Simulation summary

optB86b-vdW gives LiGe3AsTe5 (space group R3m) a formation energy of -0.20 eV/atom.
r2SCAN gives ZnCdMg2Se4 (space group Pmn21, no. 31) a formation energy of -1.13 eV/atom.